First-principles data

YAgTe2 in P-3m1 / DFT (PBEsol) (remark: doubtful) / average high-frequency dielectric constant: 15.99 / polarization-averaged long-wavelength refractive index: 3.998
La2NaO6Ta in P21/c / r2SCAN meta-GGA / average high-frequency dielectric constant: 4.197 / polarization-averaged long-wavelength refractive index: 2.049
Sr4GeS5 in I4/mmm / DFT (PBEsol) (remark: doubtful) / average high-frequency dielectric constant: 7.423 / polarization-averaged long-wavelength refractive index: 2.724
Ba2N4TiZr in P4mm / r2SCAN meta-GGA (remark: doubtful: two programs disagree under PBEsol) / average high-frequency dielectric constant: 7.165 / polarization-averaged long-wavelength refractive index: 2.677
Li2MgTe4Th in P2/m / DFT (PBEsol) (remark: doubtful) / average high-frequency dielectric constant: 9.090 / polarization-averaged long-wavelength refractive index: 3.015
Ca2SnSe2S in Imm2, +0.75% biaxial strain in the (001) plane / DFT (PBEsol) (remark: doubtful) / average high-frequency dielectric constant: 10.21 / polarization-averaged long-wavelength refractive index: 3.196
GaLiS4Zn2 in I-42m, at 10 GPa / SOGGA / average high-frequency dielectric constant: 5.695 / polarization-averaged long-wavelength refractive index: 2.386 / birefringence (n_e − n_o): 0.021
GeMg3O8Zn3 in C2/m / r2SCAN meta-GGA / average high-frequency dielectric constant: 3.575 / polarization-averaged long-wavelength refractive index: 1.891
Be4CsP3 in P4/mmm / AK13 / average high-frequency dielectric constant: 6.682 / polarization-averaged long-wavelength refractive index: 2.585
B2GaN2P in I-4m2 / DFT (PBEsol) (remark: doubtful) / average high-frequency dielectric constant: 7.635 / polarization-averaged long-wavelength refractive index: 2.763
InGaAl2Sb4 in I-4 / DFT (PBEsol) (remark: doubtful) / average high-frequency dielectric constant: 14.76 / lattice thermal conductivity (κ_xx + κ_yy + κ_zz)/3 at 300 K: 15.07 W m-1 K-1 / phonon thermal conductivity κ_ph in the plane normal to c at 300 K: 15.64 W m-1 K-1 / lattice thermal conductivity parallel to c (300 K): 13.93 W m-1 K-1 / κ_l,avg (300 K, no isotope scattering): 15.19 W m-1 K-1 / polarization-averaged long-wavelength refractive index: 3.842
GaPS2Se2 in C2 / N12 / average high-frequency dielectric constant: 6.004 / polarization-averaged long-wavelength refractive index: 2.450
Li2O4Rb2Th in C2/m / AM05 / average high-frequency dielectric constant: 3.430 / polarization-averaged long-wavelength refractive index: 1.852
Al2PSb in Pmc21, +2.4% [001] uniaxial strain / r2SCAN+D3(BJ)-ATM (remark: doubtful) / average high-frequency dielectric constant: 9.044 / polarization-averaged long-wavelength refractive index: 3.007
LaInSe2 in P21/m / N12 (remark: doubtful) / average high-frequency dielectric constant: 12.99 / polarization-averaged long-wavelength refractive index: 3.604
KYTe2 in R-3m / r2SCAN meta-GGA / average high-frequency dielectric constant: 5.817 / polarization-averaged long-wavelength refractive index: 2.412
BaBrHO in P63mc / HLE16 / average high-frequency dielectric constant: 2.469 / polarization-averaged long-wavelength refractive index: 1.571 / birefringence (n_e − n_o): 0.017
AgBrCaI2 in C2 / r2SCAN+D3(BJ) / average high-frequency dielectric constant: 4.248 / polarization-averaged long-wavelength refractive index: 2.061
Cs2HgP2Rb2 in R-3m / DFT (PBEsol) (remark: doubtful) / average high-frequency dielectric constant: 5.294 / lattice thermal conductivity (κ_xx + κ_yy + κ_zz)/3 at 300 K: 0.605 W m-1 K-1 / phonon thermal conductivity κ_ph in the plane normal to c at 300 K: 0.617 W m-1 K-1 / lattice thermal conductivity parallel to c (300 K): 0.582 W m-1 K-1 / κ_l,avg (300 K, no isotope scattering): 0.606 W m-1 K-1 / polarization-averaged long-wavelength refractive index: 2.301
AlCdInSeTe3 in P1 / DFT (PBEsol) (remark: doubtful) / average high-frequency dielectric constant: 9.109 / polarization-averaged long-wavelength refractive index: 3.018
rubidium dichloroiodate in P63/mmc / r2SCAN meta-GGA / average high-frequency dielectric constant: 2.442 / polarization-averaged long-wavelength refractive index: 1.563 / birefringence (n_e − n_o): 0.423
Cd2Mg2SeTe3 in P3m1, [1-100]–[11-20] shear strain: +1.5% / DFT (PBEsol) (remark: doubtful) / average high-frequency dielectric constant: 6.764 / polarization-averaged long-wavelength refractive index: 2.601
Na3LiZr2Se6 in C2/m / DFT (PBEsol) / average high-frequency dielectric constant: 8.026 / polarization-averaged long-wavelength refractive index: 2.833
LaAuSe2 in C2/m, on the lattice of LaAuS2 / r2SCAN+D4 / average high-frequency dielectric constant: 7.122 / polarization-averaged long-wavelength refractive index: 2.669
indium sesquioxide in Pbcn / DFT (PBEsol) (remark: doubtful) / average high-frequency dielectric constant: 5.431 / polarization-averaged long-wavelength refractive index: 2.330; vs measured: In2O3 (Ia-3): electronic permittivity = 4.08 (single crystal), refractive index = 1.95 (at 1250 nm)
Ba2H6Os in Fm-3m / r2SCAN+D3(BJ)-ATM / average high-frequency dielectric constant: 4.177 / polarization-averaged long-wavelength refractive index: 2.044 / birefringence (n_e − n_o): 0.000
Lu3O4ScSe3 in Amm2 / r2SCAN meta-GGA (remark: doubtful: the k-mesh, or the interpolation on it, may be too coarse) / average high-frequency dielectric constant: 16.38
PbGeTeO6 in P312 / DFT-LDA / average high-frequency dielectric constant: 4.421 / polarization-averaged long-wavelength refractive index: 2.103 / birefringence (n_e − n_o): -0.003
Cs3RbAuI2Cl in Pm / r2SCAN meta-GGA / average high-frequency dielectric constant: 2.787 / polarization-averaged long-wavelength refractive index: 1.669
C3Cd2N6Zn in C2/m / r2SCAN+D3(BJ)-ATM / average high-frequency dielectric constant: 4.276 / polarization-averaged long-wavelength refractive index: 2.068
Ba2BiSbO6 in R-3 / r2SCAN+D3(BJ)-ATM / average high-frequency dielectric constant: 4.891 / polarization-averaged long-wavelength refractive index: 2.212 / birefringence (n_e − n_o): -0.032
zinc orthosilicate in I-42m / PBEsol+D3(BJ) / average high-frequency dielectric constant: 3.237 / polarization-averaged long-wavelength refractive index: 1.799 / birefringence (n_e − n_o): -0.009; vs measured: Zn2SiO4 (willemite, R-3): size of the birefringence = 0.03 (at 589 nm); Zn2SiO4 (β): refractive index = 1.7 (at 589 nm, mean index)